When the (0 1 0) surface of calcium zirconium oxide CaZrO$_3$ in Cmcm, #63 (10.3 Å thick) is calculated with DFT-r2SCAN, the γ$_{surf}$ is 1.7 J/m^2. We ran PET-OMAD-S (machine-learned potential) on the molybdenum nitride Mo$_3$N$_2$ in R-3c, #167 and found that its formation enthalpy is -0.5 eV/atom. When the (11-20) surface of tin mercury sulfide SnHgS$_2$ in P-3m1, #164 (9.1 Å thick) is calculated with DFT-PBEsol, the γ$_{surf}$ is 0.4 J/m^2. We ran PBEsol+DMFT on the Rh-Co-Pt compound RhCo$_6$Pt in P4/mmm, #123 and found that its maximum PM-phase persistent d-shell moment is 0.796 μB, its largest instantaneous d-shell moment m$_{inst}$ is 1.650 μB and its quasiparticle mass renormalization is 2.144. We ran rVV10 on a free-standing 2D crystal of Y$_2$GeCl$_2$ in P-3m1, #164 (1L nanosheet) and found that its cleaving energy is 0.3 J/m^2. We ran mBEEF on a neutral Bi-on-Ca antisite (site 1 of 2) in Ca2SnBiO6 in R3 (30-atom cell) and found that its D(E) averaged from about 0.4 eV below to about 0.4 eV above E$_F$ is 0.099 states/eV per atom. When the (0 1 0) surface of Pu in Fddd, #70 (9.7 Å thick) is calculated with DFT-PBEsol, the γ$_{surf}$ is 2.4 J/m^2. We ran SOGGA on dolerophanite (Cu$_2$SO$_5$) and found that its computed band-gap energy is 0.0 eV. When the point defect Sb$_{Cd}^{0}$ in Ca$_2$CdSbBi in Cmc2$_1$, #36 (vs. pure elements, 30 atoms/cell) is calculated with DFT-HSE06 (remark: doubtful: it includes the strain energy of another functional's geometry), the formation energy E$_f$ is 1.9 eV. When a neutral Si vacancy (site 11 of 12) in Si6C in R3m (42-atom cell) is calculated with GFN1-xTB (tight binding), the D(E) averaged from about 0.4 eV below to about 0.4 eV above E$_F$ is 0.184 states/eV per atom. When Y6CuSe3S2 in C2/m is calculated with DFT-PBEsol, the formation enthalpy is -1.7 eV/atom. When ZrSi$_2$C$_3$ in Pmm2, #25 is calculated with DFT-r2SCAN, the lattice constant a is 3.222 Å, the length of lattice vector b is 9.812 Å and the cell parameter along the c axis is 4.647 Å.